Computed values

[LAK ΔSCF on r2SCAN geometries] amorphous Ga-Zn oxide (Ga:Zn = 1:5), Zn atom (neighbours O at 1.89, 1.92 and 1.97 Å; nearest metal Zn at 2.82 Å; 2.06 Å from the defect) at an O vacancy (charge +2; the missing O was bonded to 4 Zn; nearest metals Zn at 2.1 Å, Zn at 2.4 Å, Zn at 2.6 Å, Zn at 3.0 Å and Ga at 3.2 Å) (remark: not checked against measurements; a learned potential made the glass; includes a lasting rearrangement of the glass; without the cell's charged background, about 0.2 eV higher per unit of positive charge): core-level Zn 2p binding-energy shift (relative to its element's mean in the defect-free film) = 0.96 eV
[HSE06 ΔSCF on r2SCAN geometries] amorphous Ga-Zn oxide (Ga:Zn = 1:2), Zn atom (neighbours O at 1.94, 1.98 and 2.02 Å; H at 1.60 Å; nearest metal Zn at 2.65 Å; 1.6 Å from the defect) at an O vacancy holding one H (charge -1; as H on metal; the missing O was bonded to 1 Ga and 2 Zn; nearest metals Zn at 1.3 Å, Zn at 2.0 Å, Ga at 2.7 Å, Ga at 3.2 Å and Ga at 3.4 Å) (remark: not checked against measurements; a learned potential made the glass; metals trap two of the electrons, and in HSE06 such forms are almost never as stable as charge +1; without the cell's charged background, about 0.2 eV higher per unit of positive charge): core-level Zn 2p binding-energy shift (relative to its element's mean in the defect-free film) = 0.08 eV